Computed values

With GFN1-xTB (tight binding), we obtain for SnSi₅ (P3m1) (fixed GeSi₅ cell) a bulk modulus B0 of 100 GPa.